DFT results

amorphous-phase InGaZnO4, Zn atom (bonded to 4 O; 3.95 Å from the defect) at interstitial H (charge -1; as a hydroxyl; nearest metals Zn at 2.2 Å, Zn at 2.4 Å, In at 2.8 Å, Ga at 2.9 Å and Zn at 3.1 Å)
functional: r2SCAN
remark: not checked against measurements; a learned potential made the glass; metals trap two of the electrons, and in HSE06 such forms are almost never as stable as charge +1; includes a lasting rearrangement of the glass; without the cell's charged background, about 0.2 eV higher per unit of positive charge; with the core hole its sign may differ
Zn 1s XPS binding energy shift (initial-state approximation) referenced to the mean of all Zn sites in the defect-free film: 0.29 eV
initial-state contribution to the Zn 1s binding energy shift, referenced to the same atom with no defect present: -0.29 eV